When K2O(110) deposited on MgO(100) is calculated with r²SCAN+rVV10, the work of separation is 0.529 J/m², the shortest distance across is 2.04 Å and the interface dipole is -1.47 eV. When R-3m RbDyO2(10-14) on P63/mmc MoSe2(0001), fit 2 is calculated with r²SCAN+rVV10, the work of separation is 0.366 J/m², the shortest distance across is 3.34 Å and the interface dipole is -0.765 eV. We ran r²SCAN+rVV10 on BaTiF6(10-10) deposited on monoclinic BiVO4(010) and found that its work of separation is 0.515 J/m², its shortest distance across is 2.51 Å and its interface dipole is -0.280 eV. We ran r²SCAN+rVV10 on YAlO3(001) deposited on BaI2(100), lattice match 3 and found that its work of separation is 0.485 J/m², its shortest distance across is 2.75 Å and its interface dipole is -0.397 eV. When Nb3Ge(100) deposited on VP(10-10) is calculated with r²SCAN+rVV10, the work of separation is 3.57 J/m², the shortest distance across is 2.33 Å and the contact potential is -1.30 eV. When SrRuO3(010) deposited on CuS2(100) is calculated with r²SCAN+rVV10, the work of separation is 1.62 J/m², the shortest distance across is 2.28 Å and the contact potential is -0.326 eV. We ran r²SCAN+rVV10 on TiO2(101) (P4_2/mnm) deposited on Mg2PN3(100), lattice match 2 and found that its work of separation is 2.25 J/m², its shortest distance across is 1.95 Å and its interface dipole is 2.24 eV. When Sr4As2O(001) deposited on MgCO3(10-14) is calculated with r²SCAN+rVV10, the work of separation is 0.622 J/m², the shortest distance across is 2.50 Å and the interface dipole is -0.372 eV. We ran r²SCAN+rVV10 on CaZn2As2(0001) deposited on SrF2(111) and found that its work of separation is 0.854 J/m², its shortest distance across is 2.14 Å and its interface dipole is 1.49 eV. When KAs(001) deposited on tetragonal BaTiO3(100) is calculated with r²SCAN+rVV10, the work of separation is 0.765 J/m², the shortest distance across is 2.62 Å and the interface dipole is -2.25 eV. We ran r²SCAN+rVV10 on hexagonal La(0001) deposited on Bi(0001) and found that its work of separation is 2.27 J/m², its shortest distance across is 3.13 Å and its contact potential is -0.787 eV. We ran r²SCAN+rVV10 on Cu2ZnSiS4(010) deposited on Bi2Te2S(0001) and found that its work of separation is 0.274 J/m², its shortest distance across is 3.52 Å and its interface dipole is 0.0583 eV. When Na2S5(110) deposited on CuInSe2(110) is calculated with r²SCAN+rVV10, the work of separation is 0.395 J/m², the shortest distance across is 2.26 Å and the interface dipole is -1.30 eV. When TiN(100) deposited on LiBr(100) is calculated with r²SCAN+rVV10 (remark: this method failed a lab check: work of separation), the work of separation is 0.375 J/m². When K2PdCl6(110) deposited on tetragonal BaTiO3(110) is calculated with r²SCAN+rVV10, the work of separation is 0.551 J/m², the shortest distance across is 2.63 Å and the interface dipole is 0.106 eV. When CdF2(110) deposited on Si(110), lattice match 2 is calculated with r²SCAN+rVV10, the work of separation is 2.09 J/m², the shortest distance across is 1.68 Å and the interface dipole is -1.04 eV. When Pnma SrTa2O6(101) on P21/c Ba2TiO4(001) is calculated with r²SCAN+rVV10, the work of separation is 1.83 J/m², the shortest distance across is 2.03 Å and the interface dipole is 1.72 eV. When CdO(100) deposited on rhombohedral Al2O3(0001) is calculated with r²SCAN+rVV10, the work of separation is 1.81 J/m², the shortest distance across is 1.77 Å and the interface dipole is -0.216 eV. When BL NiSeO3 is calculated with r²SCAN+rVV10 (remark: this method failed a lab check: work of separation), the work of separation is 0.349 J/m². When Hf3Te2(001) deposited on HfH2(112) is calculated with r²SCAN+rVV10, the work of separation is 1.03 J/m², the shortest distance across is 2.65 Å and the contact potential is 0.701 eV. When P63/mmc Mg(0001) on P63/mmc Nb2GaC(0001), fit 2 is calculated with r²SCAN+rVV10, the work of separation is 2.98 J/m², the shortest distance across is 2.99 Å and the contact potential is -0.909 eV. When GaSb(110) deposited on SrV2O6(001) is calculated with r²SCAN+rVV10, the work of separation is 0.309 J/m², the shortest distance across is 1.90 Å and the interface dipole is -0.405 eV. We ran r²SCAN+rVV10 on P3121 BaZnO2(10-10) on P-4m2 InGaSb2(100) [zincblende (110)] and found that its work of separation is 1.15 J/m², its shortest distance across is 1.86 Å and its interface dipole is -0.797 eV. When Ti3AlN(100) deposited on BaMg2Bi2(0001) is calculated with r²SCAN+rVV10 (remark: this method failed a lab check: work of separation), the work of separation is 1.41 J/m². When CrB(010) deposited on cubic GeTe(100) is calculated with r²SCAN+rVV10 (remark: this method failed a lab check: work of separation), the work of separation is 2.23 J/m². We ran r²SCAN+rVV10 on Ca3SiO(100) deposited on Ga2AsP(100) [zincblende (110)] and found that its work of separation is 1.41 J/m², its shortest distance across is 2.22 Å and its interface dipole is -2.79 eV. When Pnma GdScO3(110) on R-3m GeSb2Te4(0001) is calculated with r²SCAN+rVV10, the work of separation is 0.362 J/m², the shortest distance across is 3.10 Å and the interface dipole is -0.296 eV. We ran r²SCAN+rVV10 on TiAlN2(001) [rock salt (100)] deposited on YCuO2(11-22), lattice match 3 (remark: this method failed a lab check: work of separation) and found that its work of separation is 1.68 J/m². When Pt2Si(100) deposited on TaON(111) is calculated with r²SCAN+rVV10 (remark: this method failed a lab check: work of separation), the work of separation is 1.71 J/m². When Ba2NF(0001) deposited on PbF2(111) is calculated with r²SCAN+rVV10, the work of separation is 0.717 J/m², the shortest distance across is 2.34 Å and the interface dipole is -0.483 eV. When Bi(0001) deposited on Hf5Te4(110) is calculated with r²SCAN+rVV10, the work of separation is 0.525 J/m², the shortest distance across is 3.13 Å and the contact potential is 0.303 eV. When VN(100) deposited on RuO2(110) is calculated with r²SCAN+rVV10, the work of separation is 1.86 J/m², the shortest distance across is 1.72 Å and the contact potential is -1.70 eV.